Computed values

1. Ca3InO (calcium indium oxide) (space group Pm-3m), (100) facet: RPBE non-dissociative N2 adsorption energy with the RPBE functional -0.15 eV
2. GaHf3N2 (space group P63/mmc), (10-10) surface: RPBE non-dissociative N2 adsorption energy with the RPBE functional -0.48 eV